Calculated properties

Within strained cells' levels (r²SCAN, without spin-orbit coupling), Cu2MgSiSe2S2 in C2 is found to have an electrons' deformation potential of 6.0 eV.
Within strained cells' levels (r²SCAN, without spin-orbit coupling), GeSiO4 in P3121 (temperature: 600, bands: hse06, carriers: electrons, doping: 19) is found to have an electrons' deformation potential of 1.7 eV.
Within strained cells' levels (r²SCAN, without spin-orbit coupling), Y₂CSe in P6₃/mmc (temperature: 600, bands: hse06, carriers: electrons, doping: 19) is found to have an electrons' deformation potential of 4.4 eV.
Within strained cells' levels (r²SCAN, without spin-orbit coupling), Cu₂ZnSiSe₂S₂ in Pc (temperature: 600, bands: hse06, carriers: electrons, doping: 19) is found to have an electrons' deformation potential of 7.0 eV.
Within strained cells' levels (r²SCAN, without spin-orbit coupling), GeTe (germanium(II) telluride) in Pnma is found to have an electrons' deformation potential of 3.1 eV.
Ge4Se3S in P-1 was studied in strained cells' levels (r²SCAN, without spin-orbit coupling), where its electrons' deformation potential equals 4.7 eV.
Within strained cells' levels (r²SCAN, without spin-orbit coupling), SrW₂O₆ in C2/m is found to have an electrons' deformation potential of 1.8 eV.
Within strained cells' levels (r²SCAN, without spin-orbit coupling), Li₂PbGeS₄ in I4̄2m is found to have an electrons' deformation potential of 0.7 eV.